DFT results

rearranged form of bare β-Si3N4(0001), one impact of a neutral 35 eV Ar atom, incident along the normal, aimed at a point 0.1 Å from the highest atom, which is N, on a line that passes 0.10 Å from N at the top and 1.47 Å from Si 0.6 Å below the top, slab at 0 K, depths below the host's highest atom, negative above it; r2SCAN molecular dynamics (remark: one trajectory, not a mean); kinetic energy of the projectile (at 32.8 fs) 5.71 eV; kinetic energy of the projectile (at 47.2 fs) 2.80 eV; kinetic energy of the projectile (at 109.6 fs) 1.43 eV; kinetic energy of the projectile (at 154.6 fs) 1.77 eV; kinetic energy of the projectile (at 216 fs) 2.04 eV; kinetic energy of the projectile (at 254.7 fs) 2.09 eV
Si(100)-(2×1), with one F on each dimer atom, one impact of a neutral 50 eV Ar atom, incident at 75° from the normal, on a line that passes 1.24 Å from F 1.5 Å above the top and 0.74 Å from F 1.5 Å above the top, slab at 0 K, depths below the host's highest atom, negative above it; r2SCAN molecular dynamics (remark: one trajectory, not a mean); kinetic energy of the projectile (at 26 fs) 49.64 eV; kinetic energy of the projectile (at 30.2 fs) 47.90 eV; kinetic energy of the projectile (at 35.5 fs) 42.40 eV; kinetic energy of the projectile (at 43.7 fs) 42.44 eV; kinetic energy of the projectile (at 61.8 fs) 41.48 eV; kinetic energy of the projectile (at 80.1 fs) 42.52 eV
amorphous SiO₂ with 1.4 free OH groups per nm², one impact of a neutral 50 eV Ar atom, incident 75° off normal, on a line 1.09 Å from O 0.7 Å below the top and 0.87 Å from Si 1.7 Å below the top, slab at 0 K, at peak force on the projectile; r2SCAN molecular dynamics (remark: the total energy wasn't well conserved; one trajectory, not a mean; a learned potential made the glass); kinetic energy of the projectile 23.71 eV